DFT results

crystal	space group	system	theory	remark	result
NbO2I	#62	electron transport	HSE06+SOC	-	Seebeck coefficient at 600 K (doping 1e+18 per cm³) -614 μV/K; Seebeck coefficient at 600 K (doping 1e+19 per cm³) -418 μV/K; Seebeck coefficient at 600 K (doping 1e+20 per cm³) -234 μV/K; Seebeck coefficient at 600 K (doping 1e+21 per cm³) -126 μV/K
TaSbO4	Pnna	electrons	HSE06+SOC	-	Seebeck coefficient at 600 K (doping 1e+18 per cm³) -730 μV/K; Seebeck coefficient at 600 K (doping 1e+19 per cm³) -532 μV/K; Seebeck coefficient at 600 K (doping 1e+20 per cm³) -336 μV/K; Seebeck coefficient at 600 K (doping 1e+21 per cm³) -152 μV/K
HgZn3S4	#215	p-type carriers	r2SCAN+SOC	-	Seebeck coefficient at 600 K (doping 1e+18 per cm³) 705 μV/K; Seebeck coefficient at 600 K (doping 1e+19 per cm³) 507 μV/K; Seebeck coefficient at 600 K (doping 1e+20 per cm³) 311 μV/K; Seebeck coefficient at 600 K (doping 1e+21 per cm³) 132 μV/K
cubic perovskite NdAlO3	-	electron transport	r2SCAN+SOC	-	Seebeck coefficient at 600 K (doping 1e+18 per cm³) -532 μV/K; Seebeck coefficient at 600 K (doping 1e+19 per cm³) -336 μV/K; Seebeck coefficient at 600 K (doping 1e+20 per cm³) -154 μV/K; Seebeck coefficient at 600 K (doping 1e+21 per cm³) -44 μV/K
Nd4Cu2O7	#12	electron transport	hybrid DFT (HSE06)	-	Seebeck coefficient at 600 K (doping 1e+18 per cm³) -504 μV/K; Seebeck coefficient at 600 K (doping 1e+19 per cm³) -310 μV/K; Seebeck coefficient at 600 K (doping 1e+20 per cm³) -150 μV/K; Seebeck coefficient at 600 K (doping 1e+21 per cm³) -97 μV/K
Zn2GeTe4	I-42m	holes	r2SCAN+SOC	The undoped crystal's own electrons and holes change the coefficient by 10 μV/K or more up to 10¹⁸ per cm³ at 600 K and up to 10¹⁹ at 900 K, and the second set's often at heavier doping and lower temperature too. Those values hang on the gap, and on giving electrons and holes the same relaxation time. r2SCAN usually makes a gap too narrow. HSE06 gives these bands a gap of 0.88 eV	Seebeck coefficient at 600 K (doping 1e+18 per cm³) 462 μV/K; Seebeck coefficient at 600 K (doping 1e+19 per cm³) 382 μV/K; Seebeck coefficient at 600 K (doping 1e+20 per cm³) 197 μV/K; Seebeck coefficient at 600 K (doping 1e+21 per cm³) 68 μV/K
NaCaAlF6	#150	electron transport	HSE06+SOC	-	Seebeck coefficient at 600 K (doping 1e+18 per cm³) -513 μV/K; Seebeck coefficient at 600 K (doping 1e+19 per cm³) -317 μV/K; Seebeck coefficient at 600 K (doping 1e+20 per cm³) -139 μV/K
RbOH·H2O	Cmc21	holes	HSE06+SOC	The holes are so heavy that they may hop rather than move in bands, which the calculation assumes	Seebeck coefficient at 600 K (doping 1e+18 per cm³) 903 μV/K; Seebeck coefficient at 600 K (doping 1e+19 per cm³) 705 μV/K; Seebeck coefficient at 600 K (doping 1e+20 per cm³) 506 μV/K; Seebeck coefficient at 600 K (doping 1e+21 per cm³) 308 μV/K
tetragonal double perovskite Sr2ZnWO6	-	p-type carriers	r2SCAN+SOC	-	Seebeck coefficient at 600 K (doping 1e+18 per cm³) 782 μV/K; Seebeck coefficient at 600 K (doping 1e+19 per cm³) 584 μV/K; Seebeck coefficient at 600 K (doping 1e+20 per cm³) 386 μV/K; Seebeck coefficient at 600 K (doping 1e+21 per cm³) 196 μV/K
Pb2(C2O4)Cl2	#12	electron transport	r2SCAN+SOC	-	Seebeck coefficient at 600 K (doping 1e+18 per cm³) -758 μV/K; Seebeck coefficient at 600 K (doping 1e+19 per cm³) -560 μV/K; Seebeck coefficient at 600 K (doping 1e+20 per cm³) -362 μV/K; Seebeck coefficient at 600 K (doping 1e+21 per cm³) -166 μV/K
LiCa2C3H	#127	p-type carriers	r2SCAN+SOC	-	Seebeck coefficient at 600 K (doping 1e+18 per cm³) 490 μV/K; Seebeck coefficient at 600 K (doping 1e+19 per cm³) 295 μV/K; Seebeck coefficient at 600 K (doping 1e+20 per cm³) 127 μV/K; Seebeck coefficient at 600 K (doping 1e+21 per cm³) 70 μV/K
Na3MoO3N	#31	p-type carriers	HSE06+SOC	The holes are so heavy that they may hop rather than move in bands, which the calculation assumes	Seebeck coefficient at 600 K (doping 1e+18 per cm³) 885 μV/K; Seebeck coefficient at 600 K (doping 1e+19 per cm³) 686 μV/K; Seebeck coefficient at 600 K (doping 1e+20 per cm³) 488 μV/K; Seebeck coefficient at 600 K (doping 1e+21 per cm³) 290 μV/K
ZnTe	#186	electron transport	r2SCAN+SOC	-	Seebeck coefficient at 600 K (doping 1e+18 per cm³) -322 μV/K; Seebeck coefficient at 600 K (doping 1e+19 per cm³) -158 μV/K; Seebeck coefficient at 600 K (doping 1e+20 per cm³) -122 μV/K
Rh2MoO6	#136	electron transport	HSE06+SOC	-	Seebeck coefficient at 600 K (doping 1e+18 per cm³) -450 μV/K; Seebeck coefficient at 600 K (doping 1e+19 per cm³) -356 μV/K; Seebeck coefficient at 600 K (doping 1e+20 per cm³) -176 μV/K; Seebeck coefficient at 600 K (doping 1e+21 per cm³) -99 μV/K
Na3Sn2ClF6	#167	p-type carriers	r2SCAN+SOC	-	Seebeck coefficient at 600 K (doping 1e+18 per cm³) 744 μV/K; Seebeck coefficient at 600 K (doping 1e+19 per cm³) 546 μV/K; Seebeck coefficient at 600 K (doping 1e+20 per cm³) 347 μV/K; Seebeck coefficient at 600 K (doping 1e+21 per cm³) 149 μV/K
BaO2	#15	electron transport	r2SCAN+SOC	-	Seebeck coefficient at 600 K (doping 1e+18 per cm³) -631 μV/K; Seebeck coefficient at 600 K (doping 1e+19 per cm³) -434 μV/K; Seebeck coefficient at 600 K (doping 1e+20 per cm³) -242 μV/K; Seebeck coefficient at 600 K (doping 1e+21 per cm³) -97 μV/K
Ba8Bi4OF2	#139	electron transport	HSE06+SOC	-	Seebeck coefficient at 600 K (doping 1e+18 per cm³) -136 μV/K; Seebeck coefficient at 600 K (doping 1e+19 per cm³) -308 μV/K; Seebeck coefficient at 600 K (doping 1e+20 per cm³) -133 μV/K
tetragonal CaTiO3	-	p-type carriers	r2SCAN+SOC	-	Seebeck coefficient at 600 K (doping 1e+18 per cm³) 817 μV/K; Seebeck coefficient at 600 K (doping 1e+19 per cm³) 619 μV/K; Seebeck coefficient at 600 K (doping 1e+20 per cm³) 421 μV/K; Seebeck coefficient at 600 K (doping 1e+21 per cm³) 227 μV/K
HgCdTeS	#160	electron transport	r2SCAN+SOC	The undoped crystal's own electrons and holes change the coefficient by 10 μV/K or more up to 10¹⁹ per cm³ at 300 K, up to 10¹⁹ at 600 K and up to 10¹⁹ at 900 K, and the second set's often at heavier doping and lower temperature too. Those values hang on the gap, and on giving electrons and holes the same relaxation time. r2SCAN can close a real gap. HSE06 gives these bands a gap of 0.04 eV	Seebeck coefficient at 600 K (doping 1e+18 per cm³) -13 μV/K; Seebeck coefficient at 600 K (doping 1e+19 per cm³) -68 μV/K; Seebeck coefficient at 600 K (doping 1e+20 per cm³) -59 μV/K
Sc2Rh5SiB2	#127	p-type carriers	HSE06+SOC	-	Seebeck coefficient at 600 K (doping 1e+18 per cm³) -18 μV/K; Seebeck coefficient at 600 K (doping 1e+19 per cm³) -18 μV/K; Seebeck coefficient at 600 K (doping 1e+20 per cm³) -19 μV/K; Seebeck coefficient at 600 K (doping 1e+21 per cm³) -25 μV/K
RbAg3S2	#12	p-type carriers	HSE06+SOC	-	Seebeck coefficient at 600 K (doping 1e+18 per cm³) 652 μV/K; Seebeck coefficient at 600 K (doping 1e+19 per cm³) 454 μV/K; Seebeck coefficient at 600 K (doping 1e+20 per cm³) 260 μV/K; Seebeck coefficient at 600 K (doping 1e+21 per cm³) 94 μV/K
BiPd2O4	#2	p-type carriers	HSE06+SOC	-	Seebeck coefficient at 600 K (doping 1e+18 per cm³) 225 μV/K; Seebeck coefficient at 600 K (doping 1e+19 per cm³) 462 μV/K; Seebeck coefficient at 600 K (doping 1e+20 per cm³) 332 μV/K; Seebeck coefficient at 600 K (doping 1e+21 per cm³) 127 μV/K
BaZnO2	#63	p-type carriers	HSE06+SOC	-	Seebeck coefficient at 600 K (doping 1e+18 per cm³) 732 μV/K; Seebeck coefficient at 600 K (doping 1e+19 per cm³) 534 μV/K; Seebeck coefficient at 600 K (doping 1e+20 per cm³) 336 μV/K; Seebeck coefficient at 600 K (doping 1e+21 per cm³) 148 μV/K
AgPdRhO4	#74	p-type carriers	r2SCAN+SOC	The undoped crystal's own electrons and holes change the coefficient by 10 μV/K or more up to 10¹⁸ per cm³ at 300 K, up to 10²⁰ at 600 K and up to 10²¹ at 900 K, and the second set's often at heavier doping and lower temperature too. Those values, of which some even have their sign reversed, hang on the gap, and on giving electrons and holes the same relaxation time. r2SCAN usually makes a gap too narrow. HSE06 gives these bands a gap of 1.21 eV	Seebeck coefficient at 600 K (doping 1e+18 per cm³) -168 μV/K; Seebeck coefficient at 600 K (doping 1e+19 per cm³) -99 μV/K; Seebeck coefficient at 600 K (doping 1e+20 per cm³) 285 μV/K; Seebeck coefficient at 600 K (doping 1e+21 per cm³) 188 μV/K
Ca4Al6O13	#217	electron transport	HSE06+SOC	-	Seebeck coefficient at 600 K (doping 1e+18 per cm³) -488 μV/K; Seebeck coefficient at 600 K (doping 1e+19 per cm³) -292 μV/K; Seebeck coefficient at 600 K (doping 1e+20 per cm³) -120 μV/K
CaCuP	#194	p-type carriers	HSE06+SOC	-	Seebeck coefficient at 600 K (doping 1e+18 per cm³) 261 μV/K; Seebeck coefficient at 600 K (doping 1e+19 per cm³) 274 μV/K; Seebeck coefficient at 600 K (doping 1e+20 per cm³) 116 μV/K
BeAlB	#216	p-type carriers	HSE06+SOC	-	Seebeck coefficient at 600 K (doping 1e+18 per cm³) 36 μV/K; Seebeck coefficient at 600 K (doping 1e+19 per cm³) 221 μV/K; Seebeck coefficient at 600 K (doping 1e+20 per cm³) 211 μV/K; Seebeck coefficient at 600 K (doping 1e+21 per cm³) 64 μV/K
PtS2	#166	p-type carriers	HSE06+SOC	-	Seebeck coefficient at 600 K (doping 1e+18 per cm³) 754 μV/K; Seebeck coefficient at 600 K (doping 1e+19 per cm³) 556 μV/K; Seebeck coefficient at 600 K (doping 1e+20 per cm³) 358 μV/K; Seebeck coefficient at 600 K (doping 1e+21 per cm³) 162 μV/K
RbLaS2	#166	p-type carriers	r2SCAN+SOC	-	Seebeck coefficient at 600 K (doping 1e+18 per cm³) 797 μV/K; Seebeck coefficient at 600 K (doping 1e+19 per cm³) 599 μV/K; Seebeck coefficient at 600 K (doping 1e+20 per cm³) 404 μV/K; Seebeck coefficient at 600 K (doping 1e+21 per cm³) 224 μV/K
double perovskite Sr2AlNbO6	-	electron transport	HSE06+SOC	-	Seebeck coefficient at 600 K (doping 1e+18 per cm³) -728 μV/K; Seebeck coefficient at 600 K (doping 1e+19 per cm³) -530 μV/K; Seebeck coefficient at 600 K (doping 1e+20 per cm³) -335 μV/K; Seebeck coefficient at 600 K (doping 1e+21 per cm³) -162 μV/K
CaNbVO6	#163	p-type carriers	HSE06+SOC	-	Seebeck coefficient at 600 K (doping 1e+18 per cm³) 809 μV/K; Seebeck coefficient at 600 K (doping 1e+19 per cm³) 611 μV/K; Seebeck coefficient at 600 K (doping 1e+20 per cm³) 412 μV/K; Seebeck coefficient at 600 K (doping 1e+21 per cm³) 218 μV/K
tr6-CaSi2	-	electron transport	HSE06+SOC	-	Seebeck coefficient at 600 K (doping 1e+18 per cm³) -21 μV/K; Seebeck coefficient at 600 K (doping 1e+19 per cm³) -21 μV/K; Seebeck coefficient at 600 K (doping 1e+20 per cm³) -20 μV/K; Seebeck coefficient at 600 K (doping 1e+21 per cm³) -15 μV/K